Simulation summary

RPBE//rev-vdW-DF2 run on Pd2Si [P-62m], (20-21) surface, outer planes as cut: Pd/Pd/Si/Pd at depths of 0.0/0.6/0.7/1.0 Å (remark: not checked against measurements) finished: work function = 4.5 eV; vs lab value: Pd2Si (P-62m): work function 5.1 eV
RPBE run on Rh(111) surface alloy with 25 at.% Cu in the outermost layer (remark: the added element's arrangement is assumed) finished: work function = 4.8 eV